Simulation summary

* step AlH3* + CuCl* → AlH3Cl* + Cu* on the η2-CuAl(001) surface terminated by Al/Cu (setting b < c < a): rev-vdW-DF2 (remark: a lower path, on which other bonds change too, may exist) Cu-Cl distance in the transition state (breaking bond) 2.15 Å, Al-Cl distance in the transition state (forming bond) 3.82 Å, magnitude of the transition state's imaginary frequency (rigid slab) 35 cm-1, net Bader charge on the adsorbate in the transition state -1.34 e, zero-point correction to the forward barrier -0.01 eV